cobalt platinum silicide (CoPtSi2) [No. 26], (010) facet, slab thickness = 17.7 Å; r²SCAN; work function 4.7 eV
TaNbAsP [Imm2], (010) surface, 6.8 Å film; r²SCAN; work function 4.8 eV